PBEsol gives B1 Mg2 [P$\bar{3}$m1] (remark: without LO-TO splitting) a highest phonon wavenumber at q = 0 (without LO–TO splitting) of 720 1/cm.